{"formula": "LaCoIn4", "sg": "Pmma, orthorhombic", "xc": "r²SCAN", "electric field gradient (EFG) Vzz at lanthanum nuclei [×10²¹ V/m²]": 6.26, "EFG asymmetry parameter η at the La site": 0.60, "absolute value of the nuclear quadrupole coupling constant of lanthanum [MHz]": 31.2, "highest nuclear quadrupole resonance frequency of lanthanum [MHz]": 6.43, "electric field gradient (EFG) Vzz at cobalt nuclei [×10²¹ V/m²]": 1.17, "EFG asymmetry parameter η at the Co site": 0.68}
{"formula": "ordered Rb0.5K1.5SO4", "sg": "P-3m1, trigonal", "xc": "r²SCAN", "mean Bader effective charge QB of Rb [e]": 0.89, "mean Bader effective charge QB of K [e]": 0.89, "mean Bader effective charge QB of S [e]": 4.06, "mean Bader effective charge QB of O [e]": -1.46}